Computed values

| crystal | system | method | remark | isotropic ⁷³Ge hyperfine constant [MHz] | uniaxial part (A∥ − A_iso)/2 of the Ge-73 hyperfine tensor [MHz] |
|---|---|---|---|---|---|
| germanium | complex formed by a monovacancy and substitutional bismuth, at the measured lattice, charge -2, spin 1/2, about Cs symmetry, nucleus: Ge with 4 Ge at 2.45 to 2.48 Å, 4.26 Å from the atom with the most spin, mean of 2 alike | DD-PBE0 on HSE06 geometries | probably depends on the cell's size; sensitive to the k-mesh; the isotropic part lacks core polarization | -5.47 | -1.78 |